Calculated properties

formula & symmetry & theory & ΔH_f [eV per atom] \\
\hline
Au₂GeSSe₂ & Cmc2₁ & r2SCAN & -0.18 \\
RbKSe & P42/mmc & r2SCAN & -1.27 \\